According to r²SCAN with semicore states, a Ga atom (bonded to 4 O at 1.82 to 1.92 Å) in amorphous In-Ga-O with In:Ga = 2:1 (sample 7, generated by quenching, no defect introduced) (remark: such values missed their lab check; a learned potential made the glass) has a C_Q(⁷¹Ga) of 24.0 MHz. According to BEEF-vdW on rev-vdW-DF2 geometries, an ordered monolayer of the phosphonic acid C18H39O3P (R-PO(OH)2 → RPO3H* + ½ H2, R = octadecyl) on bare W(110) (4.72 molecules per nm², 1 per cell) (remark: not checked against measurements) has an average reaction energy per adsorbate (uncoated surface and gas as reference, negative = favourable) of -3.50 eV and a work function of the bare surface of 5.07 eV.